When germanium selenide (P4/nmm, #129) (on the lattice of GeS) is calculated with rVV10, the mean nearest-neighbor separation is 2.769 angstrom and the mean Se-site bond distance (CN = 6) is 2.780 angstrom. When ramsdellite titanium dioxide (Pnma, #62) (on the lattice of ZrO2) is calculated with r²SCAN, the mean nearest-neighbor separation is 1.847 angstrom and the mean Ti-site bond distance (CN = 7) is 2.168 angstrom. When Tl2H2I3Br (Fmm2, #42) (+1% biaxial strain in the (001) plane, other dimensions held) is calculated with HSE06, the mean nearest-neighbor separation is 2.255 angstrom, the shortest H–neighbor distance in the first coordination shell is 1.517 angstrom and the maximum first-shell bond length around hydrogen is 1.905 angstrom. We ran r²SCAN on SrMgZnAl2 intermetallic (I-4m2, #119) (on the lattice of SrMgZnGa2) and found that its mean nearest-neighbor separation is 2.775 angstrom and its mean Al-site bond distance (CN = 5) is 2.661 angstrom.